compound  symmetry  experimental value  functional  result
Rb2Ag2SeTe  P-6m2  -  PET-OMAD-S (machine-learned potential)  G_Hill 15.88 GPa; E_Hill 39.99 GPa; elastic stiffness coefficient c11 72.23 GPa; elastic stiffness coefficient c12 33.34 GPa; elastic stiffness coefficient c13 10.85 GPa; elastic stiffness coefficient c33 29.60 GPa
Rh3Si  P4/mmm  -  MACE-MPA-0 (machine-learned potential)  G_Hill 95.57 GPa; E_Hill 253.1 GPa; elastic stiffness coefficient c11 379.1 GPa; elastic stiffness coefficient c12 160.8 GPa; elastic stiffness coefficient c13 181.3 GPa; elastic stiffness coefficient c33 350.7 GPa
CuGaSn  #129  -  PET-MAD-S 1.6 (machine-learned potential)  G_Hill 25.01 GPa; E_Hill 67.35 GPa; elastic stiffness coefficient c11 107.9 GPa; elastic stiffness coefficient c12 61.69 GPa; elastic stiffness coefficient c13 53.16 GPa; elastic stiffness coefficient c33 106.5 GPa
Ag2Ni5  #139  -  EAM (force field)  G_Hill 39.75 GPa; E_Hill 106.8 GPa; elastic stiffness coefficient c11 164.6 GPa; elastic stiffness coefficient c12 62.42 GPa; elastic stiffness coefficient c13 107.0 GPa; elastic stiffness coefficient c33 143.4 GPa
Cs2KRbPt2C4  #8  -  HSE12+SOC  G_Hill 15.45 GPa; E_Hill 40.63 GPa; excess enthalpy over a mechanical mixture of P3m1 CsRbPtC2 and P3m1 CsKPtC2 -0.014 meV per atom; Poisson's ratio νH in the Hill approximation 0.315; vL (polycrystal) 3.386 km s⁻¹; shear sound speed (polycrystalline) 1.760 km s⁻¹
Mg2SeTe  #123  -  LDA  G_Hill 41.69 GPa; E_Hill 101.8 GPa; elastic stiffness coefficient c11 115.5 GPa; elastic stiffness coefficient c12 38.55 GPa; elastic stiffness coefficient c13 27.98 GPa
wurtzite boron phosphide  -  BP (F-43m): shear modulus 136 GPa, Young's modulus 324 GPa  PBEsol  G_Hill 163.9 GPa; E_Hill 372.1 GPa; elastic stiffness coefficient c11 412.9 GPa; elastic stiffness coefficient c12 63.15 GPa; elastic stiffness coefficient c13 27.69 GPa; elastic stiffness coefficient c33 465.1 GPa
MoRh6Ga  #123  -  SevenNet-l3i5 (machine-learned potential)  G_Hill 83.96 GPa; E_Hill 226.4 GPa; elastic stiffness coefficient c11 376.3 GPa; elastic stiffness coefficient c12 152.9 GPa; elastic stiffness coefficient c13 212.1 GPa; elastic stiffness coefficient c33 328.8 GPa
Sc5Pd  #12  -  PBEsol  G_Hill 36.34 GPa; E_Hill 92.06 GPa; Poisson's ratio νH in the Hill approximation 0.267; vL (polycrystal) 5.176 km s⁻¹; shear sound speed (polycrystalline) 2.919 km s⁻¹; θD from elastic constants 347.7 K
BaMg2Sb2  #70  -  PET-OMAD-S (machine-learned potential)  G_Hill 17.60 GPa; E_Hill 45.24 GPa; Poisson's ratio νH in the Hill approximation 0.285; vL (polycrystal) 3.650 km s⁻¹; shear sound speed (polycrystalline) 2.001 km s⁻¹; θD from elastic constants 208.2 K
FeAuBi3  P21/m  -  PET-OMat-S (machine-learned potential)  G_Hill 14.90 GPa; E_Hill 40.44 GPa; Poisson's ratio νH in the Hill approximation 0.356; vL (polycrystal) 2.424 km s⁻¹; shear sound speed (polycrystalline) 1.145 km s⁻¹; θD from elastic constants 130.0 K
TlGa3Al2N6  #156  -  SevenNet-0 (machine-learned potential)  G_Hill 73.04 GPa; E_Hill 190.2 GPa; elastic stiffness coefficient c11 265.8 GPa; elastic stiffness coefficient c12 117.5 GPa; elastic stiffness coefficient c13 92.79 GPa; elastic stiffness coefficient c33 302.5 GPa
Li4Sr3SnGeN6  #8  -  SevenNet-0 (machine-learned potential)  G_Hill 37.50 GPa; E_Hill 95.42 GPa; frequency of the highest optical mode at Γ in the computed cell 656.7 1/cm; Poisson's ratio νH in the Hill approximation 0.272; vL (polycrystal) 5.187 km s⁻¹; shear sound speed (polycrystalline) 2.901 km s⁻¹
Sr3Se2Te  P-3m1  -  PET-OMAD-S (machine-learned potential)  G_Hill 25.61 GPa; E_Hill 63.47 GPa; elastic stiffness coefficient c11 73.32 GPa; elastic stiffness coefficient c12 21.76 GPa; elastic stiffness coefficient c13 27.72 GPa; elastic stiffness coefficient c33 63.78 GPa
AlPS2Se2  P1  -  PBEsol  G_Hill 14.71 GPa; E_Hill 36.24 GPa; Poisson's ratio νH in the Hill approximation 0.232; vL (polycrystal) 3.595 km s⁻¹; shear sound speed (polycrystalline) 2.124 km s⁻¹
Y2Ga2AlN5  #166  -  PET-OMat-S (machine-learned potential)  G_Hill 74.66 GPa; E_Hill 195.5 GPa; elastic stiffness coefficient c11 309.1 GPa; elastic stiffness coefficient c12 122.7 GPa; elastic stiffness coefficient c13 76.85 GPa; elastic stiffness coefficient c33 368.2 GPa
CdHg2Se2Te  #44  -  r2SCAN  G_Hill 13.81 GPa; E_Hill 37.69 GPa; Poisson's ratio νH in the Hill approximation 0.365; vL (polycrystal) 3.028 km s⁻¹; shear sound speed (polycrystalline) 1.398 km s⁻¹; θD from elastic constants 148.8 K
Ta3Al2  #127  -  EAM (force field)  G_Hill 38.34 GPa; E_Hill 106.8 GPa; elastic stiffness coefficient c11 187.6 GPa; elastic stiffness coefficient c12 157.3 GPa; elastic stiffness coefficient c13 146.2 GPa; elastic stiffness coefficient c33 220.2 GPa
Na6OSe2  #164  -  SevenNet-l3i5+D3(BJ) (machine-learned potential)  G_Hill 21.71 GPa; E_Hill 53.75 GPa; elastic stiffness coefficient c11 59.35 GPa; elastic stiffness coefficient c12 16.87 GPa; elastic stiffness coefficient c13 23.52 GPa; elastic stiffness coefficient c33 61.76 GPa
Rb4IrO4  #12  -  MACE-MPA-0 (machine-learned potential)  G_Hill 13.57 GPa; E_Hill 34.59 GPa; Poisson's ratio νH in the Hill approximation 0.274; vL (polycrystal) 2.996 km s⁻¹; shear sound speed (polycrystalline) 1.671 km s⁻¹; θD from elastic constants 195.6 K
CdHgZn5Se7  #160  -  Stillinger-Weber (force field)  G_Hill 27.11 GPa; E_Hill 70.98 GPa; elastic stiffness coefficient c11 109.4 GPa; elastic stiffness coefficient c12 46.48 GPa; elastic stiffness coefficient c13 38.54 GPa; elastic stiffness coefficient c33 94.12 GPa
PtAgCu6  P4/mmm  -  MACE-MPA-0 (machine-learned potential)  G_Hill 50.14 GPa; E_Hill 133.8 GPa; elastic stiffness coefficient c11 169.8 GPa; elastic stiffness coefficient c12 111.9 GPa; elastic stiffness coefficient c13 118.8 GPa; elastic stiffness coefficient c33 171.1 GPa
KInCl4  I41/a  -  PBEsol  G_Hill 5.47 GPa; E_Hill 14.33 GPa; elastic stiffness coefficient c11 21.72 GPa; elastic stiffness coefficient c12 10.93 GPa; elastic stiffness coefficient c13 8.37 GPa; elastic stiffness coefficient c33 16.76 GPa
Sc2AlN3  #12  -  PBEsol  G_Hill 163.3 GPa; E_Hill 392.5 GPa; Poisson's ratio νH in the Hill approximation 0.201; vL (polycrystal) 10.10 km s⁻¹; shear sound speed (polycrystalline) 6.176 km s⁻¹